First-principles data

## ScCl3 + AlI2 → AlClI2 + ScCl2 reaction with all species adsorbed on Al/Sc-terminated Al3Sc(111)
rev-vdW-DF2 results
remark: the barrier may be too low, as DFT didn't follow the whole path
Sc-Cl distance in the transition state (breaking bond): 2.91 Å
Cl-Al distance in the transition state (forming bond): 2.51 Å
magnitude of the transition state's imaginary frequency (rigid slab): 28 cm-1
net Bader charge on the adsorbate in the transition state: -1.10 e
zero-point correction to the forward barrier: -0.01 eV

## reaction ScCl* → Sc* + Cl* on Sc/Si-terminated ScSi(010) (axes c < a < b)
rev-vdW-DF2 results
remark: the program warned about an electronic state
Sc-Cl distance in the transition state (breaking bond): 3.53 Å
magnitude of the transition state's imaginary frequency (rigid slab): 84 cm-1
net Bader charge on the adsorbate in the transition state: -0.42 e
zero-point correction to the forward barrier: -0.01 eV